crystal & case & functional & remark & IR band strength gained per cell, quoted for a single line with the same peak height [km/mol] \\
\hline
(110)-oriented silicon with hydrogen surface termination outside the reaction site & gain peak (mostly the Ge-H stretch of GeH bonded to two Ge and two Si) in the infrared difference spectrum (after less before, reacting groups only, field normal to the surface, 20 cm-1 line width) of the step GeH3* → GeH* + H2(g) (at two bonded surface atoms (Ge-GeH3 and Ge-H)), 1.3 nm² cell & r2SCAN+rVV10 & not checked against measurements; this method's intensities are noisy on Si and Ge, and weak ones by twofold or more; the product may have lower forms & 4.5 \\
α-cristobalite SiO2(101) with 4.9 single silanols per nm² & gain peak (mostly the O-H stretch of OH bonded to Si; the lower in wavenumber of 2 such) in the infrared difference spectrum (after less before, reacting groups only, field normal to the surface, 20 cm-1 line width) of the step O-Hf(C5H5)(NMe2)2* → O-HfH(C5H5)(NMe2)* + MeN=CH2 (earlier: HfCp(NMe2)3 binds at O-H and loses NMe2 as HNMe2), 1.6 nm² cell & r2SCAN+rVV10 & not checked against measurements; the product may have lower forms & 43 \\